Calculated properties

| Formula | Symmetry | System | Functional | Average DOS within approximately ±0.4 eV of the Fermi level [states/eV per atom] |
|---|---|---|---|---|
| Ga₂NP | P3m1 | S_P center, under -4.5% of biaxial strain in the (0001) plane, 25% S | PBEsol | 0.145 |
| ScTaSe2Te2 | P3m1 | Bi substituting for Te (next to 3 Ta), 25% Bi | PBE+D3(BJ) | 0.524 |
| SnNbS₄ | P3̄m1 | Sb_S center (next to 3 Nb), 6.25% Sb | PBE+D3(BJ) | 0.312 |
| MoTiN₂ | P6₃/mmc | - | r2SCAN+SOC | 0.524 |